First-principles data

- O5Sb2 [C2/c, No. 15], (100) facet: r2SCAN ionization energy 7.49 eV
- MnFe3Si4 [R3], (10-11) surface: r2SCAN surface energy σ 1.95 J/m^2
- Be2CN2O [Pmc2_1, No. 26]: r2SCAN elastic shear modulus 114 GPa, elastic modulus (E) 291 GPa
- O2Sb [C2, No. 5]: G0W0@r²SCAN (with r²SCAN's spin-orbit coupling added) minimum vertical band gap from one-shot GW with spin-orbit coupling 4.71 eV, calculated energy of the minimum direct gap above Eg in G₀W₀ with SO coupling 0.10 eV
- Ni13Pt2 [P-1, No. 2]: r2SCAN compression modulus 203 GPa
- FFeO3Ti [Cc, No. 9]: r²SCAN+U maximum altermagnetic spin splitting 0.68 eV, average altermagnetic spin splitting 0.120 eV, energy gain of the most stable altermagnetic configuration over the lowest non-altermagnetic one 17.9 meV per magnetic atom
- Co2GeZr [Fm-3m, No. 225], (111) facet: r2SCAN surface energy σ 2.31 J/m^2
- Cs2NiO3 [Cmcm, No. 63]: r2SCAN compression modulus 48 GPa
- BiLaS5Sn [Pmc2_1, No. 26]: r²SCAN+rVV10 ΔEf -1.10 eV/atom
- AlF12Fe3 [C2, No. 5]: r²SCAN+U atomic volume 16.5 Å³ per atom
- Ag2S2O5 [P21/c]: r²SCAN+rVV10 net spin moment 0.00 Bohr magnetons per atom
- ordered Ba0.5Sr0.5In2 [P-6m2, No. 187]: r2SCAN ρ 6.01 g/cm3, E_hull (compound itself excluded from the hull) 9 meV per atom, E_coh per atom 2.87 eV/atom, total DOS at the Fermi energy 0.07 per eV per atom
- BF4OSb [P2_1, No. 4]: r²SCAN+rVV10 atomic volume 14.8 Å³ per atom
- TbTiTaN4 [P21/c]: r2SCAN ρ 9.11 g/cm3, E_hull (compound itself excluded from the hull) 6 meV per atom
- GaSi3 [P3, No. 143]: r2SCAN ΔEf 0.03 eV/atom
- Sr3AlWN5 [C2/c]: r2SCAN ρ 5.48 g/cm3, E_hull (compound itself excluded from the hull) 44 meV per atom, E_coh per atom 5.32 eV/atom
- NO2Ta2 [C222_1, No. 20]: r2SCAN atomic volume 11.6 Å³ per atom
- Fe2MnV4 [I4/mmm, No. 139], double counting: fixed, bands: r2scan, kelvin: 600: r²SCAN+DMFT at 600 K with a fixed double counting, paramagnetic paramagnetic DMFT band gap 0.0 eV
- BIn6 [C2/m, No. 12]: r2SCAN net spin moment 0.00 Bohr magnetons per atom
- LaYCo2Ni6B2 [P6/mmm]: r2SCAN net spin moment 0.00 Bohr magnetons per atom
- HgSSn [P2_1/m, No. 11]: HSE06 with spin-orbit coupling HSE06 energy gap without minus with spin-orbit interaction 0.00 eV
- CoPd5Si3 [Amm2]: r2SCAN (remark: the magnetic order is undecided) maximum on-site magnetic moment 1.63 μB, Js 0.00 T, absolute value of the spin polarization at EF 0.00 %, lowest energy among non-FM spin configurations, referenced to FM -3.8 meV per magnetic atom
- As2Fe2Lu2N6Nb2SSr3 [Immm, No. 71]: r2SCAN atomic volume 17.7 Å³ per atom
- GaSbSi [Pm, No. 6]: r²SCAN+rVV10 atomic volume 25.6 Å³ per atom
- ordered Rb0.5Li0.5NO3 [R-3, No. 148]: HSE06 calculated band-gap energy 4.64 eV
- O7Ta2Zr [P1, No. 1]: r²SCAN+rVV10 atomic volume 12.3 Å³ per atom
- C4Mn8Mo9Nb3 [R32, No. 155]: r2SCAN atomic volume 13.7 Å³ per atom
- Cu3O4 [P-1, No. 2]: r2SCAN elastic shear modulus 20 GPa, elastic modulus (E) 54 GPa
- post-aragonite CCaO3: HSE06 calculated minimum direct band gap 6.46 eV
- Nb2S2Se [P2_1/m, No. 11]: optB88-vdW ΔEf -1.11 eV/atom
- SrAg3GaSe4 [C2/m]: r2SCAN net spin moment 0.00 Bohr magnetons per atom
- Cr5Co7Ga4 [P-43m]: r2SCAN elastic shear modulus 88 GPa, elastic modulus (E) 229 GPa